Simulation summary

## amorphous Ge30As10Te60
r2SCAN with HSE06's shift results
remark: a learned potential made the glass; this method failed a lab check: Tauc gap, between like materials
calculated Eg (Tauc): 0.578 eV

## glassy Hf0.31Nb0.25W0.23Zr0.21O2.35
r2SCAN with HSE06's shift results
remark: a learned potential made the glass
calculated Eg (Tauc): 4.10 eV
refractive index n at λ = 633 nm: 2.060

## amorphous Si9Te77Se14
r2SCAN with HSE06's shift results
remark: a learned potential made the glass; this method failed a lab check: Tauc gap, between like materials
calculated Eg (Tauc): 0.613 eV

## glassy Se0.44Ge0.26As0.17Sb0.13
r2SCAN with HSE06's shift results
remark: a learned potential made the glass; this method failed a lab check: Tauc gap, between like materials
calculated Eg (Tauc): 1.03 eV

## glassy Zr0.6Al0.18Nb0.13Ta0.09O2.02
r2SCAN with HSE06's shift results
remark: a learned potential made the glass
calculated Eg (Tauc): 4.53 eV
refractive index n at λ = 633 nm: 2.135

## glassy silicon strontium oxynitride (Sr/(Si+Sr) = 0.11, N/(N+O) = 0.87)
r2SCAN with HSE06's shift results
remark: a learned potential made the glass
calculated Eg (Tauc): 4.57 eV
refractive index n at λ = 633 nm: 1.966

## glassy Ti0.5Si0.34Ta0.16O2.08
r2SCAN with HSE06's shift results
remark: a learned potential made the glass
calculated Eg (Tauc): 4.31 eV
refractive index n at λ = 633 nm: 1.980

## glassy La0.84Zr0.16O1.58
r2SCAN with HSE06's shift results
remark: a learned potential made the glass
calculated Eg (Tauc): 4.95 eV
refractive index n at λ = 633 nm: 2.098

## amorphous Si54Mg27B10Ca9 oxynitride with 23% N
r2SCAN with HSE06's shift results
remark: a learned potential made the glass
calculated Eg (Tauc): 5.43 eV
refractive index n at λ = 633 nm: 1.681

## glassy Al0.51B0.28Si0.21O1.6
r2SCAN with HSE06's shift results
remark: a learned potential made the glass
calculated Eg (Tauc): 6.36 eV
refractive index n at λ = 633 nm: 1.559

## glassy In0.51Si0.26Sn0.23O1.75
r2SCAN with HSE06's shift results
remark: a learned potential made the glass
calculated Eg (Tauc): 2.84 eV
refractive index n at λ = 633 nm: 1.917

## amorphous Zr69Al18Ta13 oxide
r2SCAN with HSE06's shift results
remark: a learned potential made the glass
calculated Eg (Tauc): 5.00 eV
refractive index n at λ = 633 nm: 2.116

## amorphous Si53Y34Ca7Sr6 oxynitride with 17% N
r2SCAN with HSE06's shift results
remark: a learned potential made the glass
calculated Eg (Tauc): 5.12 eV
refractive index n at λ = 633 nm: 1.797

## glassy Ta0.73Al0.27O2.23
r2SCAN with HSE06's shift results
remark: a learned potential made the glass
calculated Eg (Tauc): 4.75 eV
refractive index n at λ = 633 nm: 1.991

## glassy Se0.65Sb0.35
r2SCAN with HSE06's shift results
remark: a learned potential made the glass; this method failed a lab check: Tauc gap, between like materials
calculated Eg (Tauc): 1.35 eV

## amorphous Ge28Sb24Se28Te20
r2SCAN with HSE06's shift results
remark: a learned potential made the glass; this method failed a lab check: Tauc gap, between like materials
calculated Eg (Tauc): 0.648 eV